According to r²SCAN, orthorhombic LaNi (space group Cmcm) has a formation energy of -0.26 eV/atom. Experiment gives it a formation enthalpy of -49.6 kJ/mol (CrB type).
According to r²SCAN, tetragonal NdFe2Ge2 (space group I4/mmm) has a formation energy of -0.46 eV/atom.
At the r²SCAN level, Zr6FeTe2 (space group P-62m) shows a formation energy of -0.55 eV/atom.
At the r2SCAN+rVV10 level, monoclinic trinickel tetraselenide shows a formation energy of -0.34 eV/atom.
At the r2SCAN+rVV10 level, orthorhombic Er2CoGe6 (space group Amm2) shows a formation energy of -0.49 eV/atom.
According to revTPSS, cubic Mo3Zn2N (space group P4132) has a formation energy of -0.21 eV/atom.
At the r²SCAN level, monoclinic CaTi5O11 (space group P21/c) shows a formation energy of -3.33 eV/atom.
At the r²SCAN level, monoclinic TaTeS (space group P21/m) shows a formation energy of -0.79 eV/atom.
According to r²SCAN, trigonal CaHf2P3 (space group P-3m1) has a formation energy of -1.45 eV/atom.
According to r2SCAN+U, triclinic Cu8Mn7FeO16 (space group P-1) has a formation energy of -1.47 eV/atom.
According to HSE06+D3, Hg4CdSe5 (space group I-4m2) has a formation energy of -0.36 eV/atom.
According to r²SCAN, hexagonal BaPd3Zn2 (space group P6/mmm) has a formation energy of -0.66 eV/atom.
According to r2SCAN+rVV10, chalcopyrite BeSnAs2 (space group I-42d) has a formation energy of -0.25 eV/atom.
At the r²SCAN level, rhombohedral ScWN3 (space group R3c) shows a formation energy of -1.10 eV/atom.
According to r²SCAN, cubic Ta7Mo (space group Im-3m) has a formation energy of -0.03 eV/atom.
According to r2SCAN+rVV10, cubic Cs2NaSbCl6 has a formation energy of -1.87 eV/atom.